Simulation summary

G₀W₀@r²SCAN gives CaLa3ON3 (Pmm2) a smallest direct quasiparticle gap from G0W0 on top of r2SCAN of 1.35 eV and a difference between the direct and fundamental band gaps (G0W0 from r2SCAN) of 0.00 eV.

G₀W₀@r²SCAN predicts that orthorhombic Cs2MgSiO4 (#36) (start: r²SCAN) has a smallest direct quasiparticle gap from G0W0 on top of r2SCAN of 6.96 eV and a difference between the direct and fundamental band gaps (G0W0 from r2SCAN) of 0.01 eV.

G₀W₀@r²SCAN gives tetragonal aurous chloride (#141) (start: r²SCAN) a smallest direct quasiparticle gap from G0W0 on top of r2SCAN of 2.76 eV and a difference between the direct and fundamental band gaps (G0W0 from r2SCAN) of 0.00 eV.

G₀W₀@r²SCAN gives monoclinic Li2NbOF5 (#8) a smallest direct quasiparticle gap from G0W0 on top of r2SCAN of 8.02 eV and a difference between the direct and fundamental band gaps (G0W0 from r2SCAN) of 0.00 eV.